Calculated properties

At the rev-vdW-DF2 level, the reaction Al(CH3CH(CH2)CH3)(dmap)* → Al(dmap)* + CH3CH(CH2)CH3* on Al-terminated Ni2Al3(10-11) (dmap: 1-dimethylamino-2-propoxide) shows a stretched Al-C bond length in the TS geometry (bond breaking) of 2.44 angstrom, an absolute value of the transition-state imaginary frequency, frozen slab of 132 cm⁻¹, a net adsorbate charge at the transition state from Bader analysis of -0.85 e and a zero-point energy correction to the forward activation energy of -0.03 eV.

According to r2SCAN, Mg on In's site next to P on In's site in zinc-blende InP in F-43m (charge +1, Cs symmetry, local vibrational mode: the 3rd highest of 12 found about its light atoms) (remark: further local modes may be missing) has a KE(defect Mg)/KE(mode) of 0.36, a mode KE fraction on one P at 2.50 Å from defect Mg (higher of 2 values) of 0.19, a squared amplitude of the normalised mass-weighted eigenvector on a P atom 2.50 Å from the defect Mg, smaller of 2 such values of 0.19, a KE(defect P)/KE(mode) of 0.11, a fractional contribution to the mode's kinetic energy from one P neighbor 2.27 Å from the defect P (top contributor of 2 such neighbors) of 0.02 and a mode KE fraction on a P neighbor at 2.27 Å from the defect P (lower value of 2 such neighbors) of 0.02.

According to r2SCAN, an O atom (bonded to 4 In; 3.04 Å from the defect) at an O vacancy (charge 0; the missing O was bonded to 3 In; nearest metals In at 1.8 Å, In at 1.9 Å, In at 2.2 Å, Zn at 3.4 Å and Zn at 3.5 Å) in In-Zn-O in the amorphous phase (In:Zn at. ratio 5:1) (remark: such values missed their lab check; a learned potential made the glass; it may ionize in a larger cell; includes a lasting rearrangement of the glass) has a C_Q(¹⁷O) of -1.97 MHz and an EFG asymmetry parameter η of 0.72.

According to r2SCAN molecular dynamics, a recoiling Si atom in Si3N4 (β-Si3N4 structure, bonded to 4 N, 182-atom cell at 0 K, kicked about 3° off [0001], 31° from pointing at a bonded neighbour, on a line that passes 0.1 Å from the Si atom 2.9 Å ahead) (remark: not checked against measurements) has a threshold displacement energy for any permanent damage of 102 eV.

At the r2SCAN molecular dynamics level, one impact of a neutral 25 eV Ar atom on non-crystalline SiO2 with F, in reconstructed form (perpendicular incidence, target point 0.1 Å from the highest Si, line 0.89 Å from F lying 0.8 Å above the top and 0.10 Å from Si lying 0.4 Å below the top, substrate at 0 K, depth zero at the host's highest atom and negative above it) (remark: one trajectory, not a mean; a learned potential made the glass) shows an instantaneous penetration depth of the projectile at 1.2 fs of -3.96 angstrom, an instantaneous penetration depth of the projectile at 7.1 fs of -3.31 angstrom, an instantaneous penetration depth of the projectile at 13.1 fs of -2.67 angstrom, an instantaneous penetration depth of the projectile at 19.5 fs of -2.03 angstrom, an instantaneous penetration depth of the projectile at 21 fs of -1.91 angstrom and an instantaneous penetration depth of the projectile at 28.3 fs of -1.42 angstrom.

At the r2SCAN molecular dynamics level, the recoil ejection of ZnCl from the surface of a-InGaZnO4, initially bare, after adding HCl at 7.7 nm⁻² (outward-normal kick to the whole ZnCl group incl. shared ligands, 1 Zn-O, 2 Zn-Cl and 1 Cl-Zn bonds to the surface, Zn 0.91 Å below the highest atom, 1.16 nm² cell, 0 K) (remark: not checked against measurements; may be off, as the trajectory didn't conserve energy well; a learned potential made the glass; the threshold for a recoil of one of its atoms alone could be quite different) shows a recoil ejection threshold for Zn leaving as ZnCl2 of 5.07 eV.

At the RPBE//r2SCAN+rVV10 level, the reaction Ga* + F* + C2H6(g) → Ga(C2H5)* + HF(g) at a top Ga atom (originally bonded to 3 N and 3 F) on GaN(0001) with 75 % F coverage relative to top-layer Ga (1.40 nm^2 surface supercell) (remark: not checked against measurements; the polar slab has an unscreened field) shows an energy of reaction for ligand uptake of 1.21 eV.

At the PBEsol on rescaled r2SCAN geometries level, C bound to the N vacancy in hexagonal Ta5N6 in P6_3/mcm (C coordinated by 5 Ta and 1 N, vacancy formation energy included, C referenced to diamond and removed N to elemental N) (remark: not checked against measurements; the real crystal is probably full of vacancies, unlike this ideal one) shows an E_sol (no ZPE) of 1.32 eV.